Simulation summary

Ga-Zn-O in the amorphous phase (Ga:Zn at. ratio 2:1), Ga atom (with a share of the trapped electrons; neighbours O at 1.85, 1.90 and 1.93 Å; nearest metal Ga at 2.53 Å; 3.07 Å from the defect) at an O vacancy holding one H (charge -1; as H on metal; the missing O was bonded to 2 Ga and 1 Zn; nearest metals Ga at 1.8 Å, Ga at 1.9 Å, Ga at 3.1 Å, Ga at 3.1 Å and Zn at 3.3 Å) by LAK on r2SCAN geometries (remark: such values missed their lab check; a learned potential made the glass; metals trap two of the electrons) → ⁷¹Ga quadrupolar coupling constant C_Q 15.4 MHz, quadrupolar asymmetry 0.68
Ga-Zn-O in the amorphous phase (Ga:Zn at. ratio 1:1), Ga atom (bonded to 4 O; 3.64 Å from the defect) at an O vacancy holding one H (charge +1; as H on metal; the missing O was bonded to 1 Ga and 3 Zn; nearest metals Zn at 1.7 Å, Zn at 2.0 Å, Ga at 2.1 Å, Zn at 2.9 Å and Ga at 3.4 Å) by HSE06 on r2SCAN geometries (remark: such values missed their lab check; a learned potential made the glass) → ⁷¹Ga quadrupolar coupling constant C_Q -13.2 MHz
amorphous phase of In-Ga-Zn-O with 1:2:1 cation stoichiometry, Ga atom (bonded to 4 O; 3.85 Å from the defect) at interstitial H (charge -1; as a hydroxyl; nearest metals In at 2.5 Å, Zn at 2.6 Å, In at 2.7 Å, In at 2.7 Å and Zn at 2.8 Å) by DFT (r2SCAN) (remark: such values missed their lab check; a learned potential made the glass; it may ionize in a larger cell; metals trap two of the electrons, and in HSE06 such forms are almost never as stable as charge +1; includes a lasting rearrangement of the glass) → ⁷¹Ga quadrupolar coupling constant C_Q 22.4 MHz, quadrupolar asymmetry 0.81
amorphous In-Ga oxide (In:Ga = 2:1), Ga atom (bonded to 6 O at 1.90 to 2.21 Å), defect-free, quenched sample 6 by r2SCAN with semicore states (remark: such values missed their lab check; a learned potential made the glass) → ⁷¹Ga quadrupolar coupling constant C_Q 17.2 MHz
amorphous In-Ga-Zn oxide (In:Ga:Zn = 1:4:1), Ga atom (bonded to 5 O; 3.64 Å from the defect) (the lower in coupling of 2 such) at interstitial H (charge +1; as a hydroxyl; nearest metals Ga at 2.4 Å, Ga at 2.4 Å, Ga at 2.8 Å, Zn at 2.9 Å and Ga at 3.0 Å) by HSE06 on r2SCAN geometries (remark: such values missed their lab check; a learned potential made the glass) → ⁷¹Ga quadrupolar coupling constant C_Q -19.1 MHz
In-Ga-O in the amorphous phase (In:Ga at. ratio 1:5), Ga atom (bonded to 4 O at 1.83 to 1.92 Å), quenched sample no. 4, free of defects by r2SCAN with semicore states (remark: such values missed their lab check; a learned potential made the glass) → ⁷¹Ga quadrupolar coupling constant C_Q 30.3 MHz
amorphous phase of In-Ga-Zn-O with 2:3:1 cation stoichiometry, Ga atom (bonded to 4 O at 1.81 to 1.91 Å), quenched sample no. 4, free of defects by r2SCAN with semicore states (remark: such values missed their lab check; a learned potential made the glass; the sign means little, as η is near 1) → ⁷¹Ga quadrupolar coupling constant C_Q 16.9 MHz
amorphous InGaZnO4 of low density (5.53 g/cm³), Ga atom (neighbours O at 1.84, 1.84, 1.84 and 1.85 Å; nearest metal Zn at 2.98 Å; 3.2 Å from the defect) at interstitial H (charge +1; as a hydroxyl; nearest metals In at 2.7 Å, In at 2.8 Å, In at 3.0 Å, Ga at 3.2 Å and Ga at 3.3 Å) by DFT (r2SCAN) (remark: such values missed their lab check; a learned potential made the glass; includes a lasting rearrangement of the glass; the sign means little, as η is near 1) → ⁷¹Ga quadrupolar coupling constant C_Q 13.5 MHz, quadrupolar asymmetry 0.92
glassy Ga2O3, Ga atom (bonded to 4 O; 2.79 Å from the defect) at interstitial H (charge +1; as a hydroxyl; nearest metals Ga at 2.5 Å, Ga at 2.5 Å, Ga at 2.8 Å, Ga at 2.9 Å and Ga at 3.2 Å) by DFT (r2SCAN) (remark: such values missed their lab check; a learned potential made the glass; includes a lasting rearrangement of the glass) → ⁷¹Ga quadrupolar coupling constant C_Q -21.2 MHz, quadrupolar asymmetry 0.10
amorphous In-Ga-Zn oxide (In:Ga:Zn = 1:1:4), Ga atom (bonded to 4 O; 3.53 Å from the defect) at an O vacancy with one H 4.2 Å away (charge -1; as H on metal; the missing O was bonded to 1 In and 3 Zn; the metals nearest to the vacant site are Ga at 1.5 Å, In at 1.8 Å, Zn at 2.5 Å, Zn at 2.6 Å and Zn at 3.3 Å) by LAK on r2SCAN geometries (remark: such values missed their lab check; a learned potential made the glass; metals trap two of the electrons, and in HSE06 such forms are almost never as stable as charge +1) → ⁷¹Ga quadrupolar coupling constant C_Q -13.1 MHz
Ga-Zn-O in the amorphous phase (Ga:Zn at. ratio 5:1), Ga atom (bonded to 4 O; 3.03 Å from the defect) at an O vacancy holding one H (charge +1; as H on metal; the missing O was bonded to 3 Ga; nearest metals Ga at 1.8 Å, Ga at 1.8 Å, Ga at 2.0 Å, Zn at 2.9 Å and Ga at 3.0 Å) by HSE06 on r2SCAN geometries (remark: such values missed their lab check; a learned potential made the glass) → ⁷¹Ga quadrupolar coupling constant C_Q 19.3 MHz
amorphous In-Ga-Zn oxide (In:Ga:Zn = 1:1:2), Ga atom (bonded to 4 O; 3.59 Å from the defect) (the higher in coupling of 2 such) at an O vacancy holding two H (charge 0; as two H on metals; the missing O was bonded to 1 In, 1 Ga and 2 Zn; nearest metals In at 2.1 Å, Zn at 2.1 Å, Zn at 2.1 Å, Ga at 2.5 Å and Zn at 3.4 Å) by HSE06 on r2SCAN geometries (remark: such values missed their lab check; a learned potential made the glass) → ⁷¹Ga quadrupolar coupling constant C_Q 12.3 MHz
In-Ga-O in the amorphous phase (In:Ga at. ratio 1:1), Ga atom (bonded to 4 O; 2.90 Å from the defect) at an O vacancy (charge +2; the missing O was bonded to 1 In and 2 Ga; nearest metals In at 2.4 Å, Ga at 2.9 Å, In at 3.3 Å, Ga at 3.4 Å and Ga at 3.5 Å) by HSE06 on r2SCAN geometries (remark: such values missed their lab check; a learned potential made the glass; includes a lasting rearrangement of the glass) → ⁷¹Ga quadrupolar coupling constant C_Q 27.3 MHz
amorphous In-Ga oxide (In:Ga = 1:2), Ga atom (bonded to 4 O; 3.54 Å from the defect) at interstitial H (charge -1; as H on metal; nearest metals In at 1.8 Å, In at 2.0 Å, Ga at 2.7 Å, Ga at 2.9 Å and Ga at 3.0 Å) by HSE06 on r2SCAN geometries (remark: such values missed their lab check; a learned potential made the glass; usually not the lowest form at this charge) → ⁷¹Ga quadrupolar coupling constant C_Q 26.6 MHz
amorphous phase of In-Ga-Zn-O with 1:3:6 cation stoichiometry, Ga atom (bonded to 4 O; 3.22 Å from the defect) at interstitial H (charge +1; as a hydroxyl; nearest metals Zn at 2.3 Å, Zn at 2.4 Å, Zn at 2.5 Å, Ga at 2.8 Å and Zn at 2.8 Å) by DFT (r2SCAN) (remark: such values missed their lab check; a learned potential made the glass) → ⁷¹Ga quadrupolar coupling constant C_Q 14.5 MHz, quadrupolar asymmetry 0.79
amorphous phase of In-Ga-Zn-O with 3:2:1 cation stoichiometry, Ga atom (bonded to 4 O; to 5 O without the defect; 2.22 Å from the defect) at an O vacancy (charge +2; the missing O was bonded to 1 In and 2 Ga; nearest metals In at 1.9 Å, Ga at 2.2 Å, Ga at 2.7 Å, Ga at 3.4 Å and Ga at 3.5 Å) by LAK on r2SCAN geometries (remark: such values missed their lab check; a learned potential made the glass; includes a lasting rearrangement of the glass) → ⁷¹Ga quadrupolar coupling constant C_Q 19.2 MHz
amorphous Ga-Zn oxide (Ga:Zn = 1:2), Ga atom (bonded to 4 O at 1.84 to 1.89 Å), defect-free, quenched sample 4 by LAK on r2SCAN geometries (remark: such values missed their lab check; a learned potential made the glass; the sign means little, as η is near 1) → ⁷¹Ga quadrupolar coupling constant C_Q 12.0 MHz